Computed values

Formula	System	Theory	Remark	Standard Gibbs free energy change at 25 °C [kJ/mol]
aqueous conversion of [NiCl3(H2O)3] (octahedral, doublet) to [NiCl3(H2O)2] (square pyramidal, quartet)	H₂O(l) used to balance the equation	r2SCAN-D4/SMD//B3LYP-D4 with no outer waters	not checked against measurements; spin-contaminated	61.0
aqueous conversion of [Zn(HPO4)(H2O)5] (octahedral, singlet, ligand bound by 1 phosphoryl O, protonated at phosphoryl O) to [Zn(HPO4)(H2O)3] (tetrahedral, singlet, ligand bound by 1 phosphoryl O, protonated at phosphoryl O)	balanced by liquid water; ligand, in any protonation state: phosphate	r2SCAN-D4/SMD//B3LYP-D4 with no outer waters	not checked against measurements	27.2